First-principles data

At the r²SCAN+rVV10 level, AlEt3 adsorbed on fluorinated monoclinic HfO2(001), with 7.6 bridging F per nm² (coverage 0.95 per nm², intact) (remark: one of several forms of this termination; the surface is metastable, as it has a lower form) shows a shortest C_ads–Hf_surf bond distance of 2.52 Å, a shortest H_ads–Hf_surf bond distance of 2.36 Å, a shortest Al_ads–O_surf bond distance of 1.85 Å, a largest change in d(Al–C) from the free to the adsorbed molecule of 0.143 Å and a largest change in d(C–H) from the free to the adsorbed molecule of 0.018 Å.
According to rev-vdW-DF2, C2H2 on Hf/N-terminated HfN(100) (remark: the program warned about an electronic state) has a smallest bond length between C of the adsorbate and Hf of the surface of 2.28 Å, a C-H bond length of the adsorbed species of 1.11 Å and an intra-adsorbate C–C bond length of 1.37 Å.